crystal; symmetry; case; theory; remark; result
Mo6InS8; #148; r2SCAN-relaxed structure; r2SCAN+SOC + Boltzmann transport with a constant relaxation time; "the same calculation in r2SCAN missed its lab check on Hall coefficients for a constant mean free path; the mean Hall coefficient's sign depends on the scattering that is assumed"; "normal Hall coefficient at 295 K (low field along a, negative for n-type conduction) -3.89 ×10⁻¹⁰ m³/C; weak-field ordinary Hall constant at 295 K for a c-axis field (positive if hole-like) -2.38 ×10⁻¹⁰ m³/C; ordinary RH at 295 K (low-field limit, directional average, negative if electron-like) -3.39 ×10⁻¹⁰ m³/C"
PbCa; #123; r2SCAN-relaxed structure; HSE06 + Boltzmann transport with a constant relaxation time; "the same calculation in r2SCAN missed its lab check on Hall coefficients for a constant mean free path; the lattice has imaginary phonons at 295 K in one or more functionals; the mean Hall coefficient's sign depends on the scattering that is assumed; so anisotropic that a polycrystal's value can lie far from the mean"; "normal Hall coefficient at 295 K (low field along a, negative for n-type conduction) 0.464 ×10⁻¹⁰ m³/C; weak-field ordinary Hall constant at 295 K for a c-axis field (positive if hole-like) -0.407 ×10⁻¹⁰ m³/C; ordinary RH at 295 K (low-field limit, directional average, negative if electron-like) 0.174 ×10⁻¹⁰ m³/C"
B2 MgAu; Pm-3m; -; r2SCAN + Boltzmann transport with electron-phonon scattering; this method missed its lab check on Hall coefficients for a constant mean free path; "ordinary Hall coefficient R0 in the weak-field limit at 295 K (negative for electron-like carriers) -0.412 ×10⁻¹⁰ m³/C; 295 K carrier Hall mobility (phonon scattering only) 7.2 cm2/V·s"
Ti2GaC MAX phase; P63/mmc; r2SCAN structure; HSE06 + Boltzmann transport with a constant relaxation time; "the same calculation in r2SCAN missed its lab check on Hall coefficients for a constant mean free path; the mean Hall coefficient's sign depends on the scattering that is assumed; so anisotropic that a polycrystal's value can lie far from the mean"; "normal Hall coefficient at 295 K (low field along a, negative for n-type conduction) -4.58 ×10⁻¹⁰ m³/C; weak-field ordinary Hall constant at 295 K for a c-axis field (positive if hole-like) 0.905 ×10⁻¹⁰ m³/C; ordinary RH at 295 K (low-field limit, directional average, negative if electron-like) -2.75 ×10⁻¹⁰ m³/C"
InRh2La2; #127; r2SCAN-relaxed structure; LAK + Boltzmann transport with a constant mean free path; the same calculation in r2SCAN missed its lab check; "normal Hall coefficient at 295 K (low field along a, negative for n-type conduction) -1.91 ×10⁻¹⁰ m³/C; weak-field ordinary Hall constant at 295 K for a c-axis field (positive if hole-like) -3.21 ×10⁻¹⁰ m³/C; ordinary RH at 295 K (low-field limit, directional average, negative if electron-like) -2.34 ×10⁻¹⁰ m³/C"
Ga2Pd2La; #129; r2SCAN-relaxed structure; LAK + Boltzmann transport with a constant mean free path; "the same calculation in r2SCAN missed its lab check; a lower, magnetic state may exist; the mean Hall coefficient's sign depends on the scattering that is assumed; so anisotropic that a polycrystal's value can lie far from the mean"; "normal Hall coefficient at 295 K (low field along a, negative for n-type conduction) -0.700 ×10⁻¹⁰ m³/C; weak-field ordinary Hall constant at 295 K for a c-axis field (positive if hole-like) 0.639 ×10⁻¹⁰ m³/C; ordinary RH at 295 K (low-field limit, directional average, negative if electron-like) -0.254 ×10⁻¹⁰ m³/C"
C15 NaPt2; Fd-3m; r2SCAN structure; r2SCAN + Boltzmann transport with a constant relaxation time; this method missed its lab check on Hall coefficients for a constant mean free path; ordinary Hall coefficient R0 in the weak-field limit at 295 K (negative for electron-like carriers) 2.10 ×10⁻¹⁰ m³/C
BaTl4; C2/m; r2SCAN structure, axes b < c < a; PBEsol + Boltzmann transport with a constant mean free path; the same calculation in r2SCAN missed its lab check; ordinary RH at 295 K (low-field limit, directional average, negative if electron-like) 3.28 ×10⁻¹⁰ m³/C
AlB2-type niobium diboride; #191; r2SCAN-relaxed structure; PBEsol + Boltzmann transport with a constant mean free path; the same calculation in r2SCAN missed its lab check; "normal Hall coefficient at 295 K (low field along a, negative for n-type conduction) -1.47 ×10⁻¹⁰ m³/C; weak-field ordinary Hall constant at 295 K for a c-axis field (positive if hole-like) -0.709 ×10⁻¹⁰ m³/C; ordinary RH at 295 K (low-field limit, directional average, negative if electron-like) -1.22 ×10⁻¹⁰ m³/C"
Rh4Ba3Ge16; #139; r2SCAN-relaxed structure; LAK + Boltzmann transport with a constant mean free path; the same calculation in r2SCAN missed its lab check; "normal Hall coefficient at 295 K (low field along a, negative for n-type conduction) 1.24 ×10⁻¹⁰ m³/C; weak-field ordinary Hall constant at 295 K for a c-axis field (positive if hole-like) 0.273 ×10⁻¹⁰ m³/C; ordinary RH at 295 K (low-field limit, directional average, negative if electron-like) 0.916 ×10⁻¹⁰ m³/C"
NiMg2La; #63; relaxed using the r2SCAN functional, a the shortest axis and b the longest; r2SCAN+SOC + Boltzmann transport with a constant relaxation time; "the same calculation in r2SCAN missed its lab check on Hall coefficients for a constant mean free path; a component's sign depends on the scattering that is assumed; so anisotropic that a polycrystal's value can lie far from the mean"; "normal Hall coefficient at 295 K (low field along a, negative for n-type conduction) 8.44 ×10⁻¹⁰ m³/C; ordinary RH (B ∥ b, B → 0, 295 K) -1.90 ×10⁻¹⁰ m³/C; weak-field ordinary Hall constant at 295 K for a c-axis field (positive if hole-like) -6.81 ×10⁻¹⁰ m³/C; ordinary RH at 295 K (low-field limit, directional average, negative if electron-like) -0.090 ×10⁻¹⁰ m³/C"
Pt2PbO4; #2; r2SCAN-optimized geometry with lattice parameters a < b < c; PBEsol + Boltzmann transport with a constant mean free path; "the same calculation in r2SCAN missed its lab check; so anisotropic that a polycrystal's value can lie far from the mean"; ordinary RH at 295 K (low-field limit, directional average, negative if electron-like) 2.30 ×10⁻¹⁰ m³/C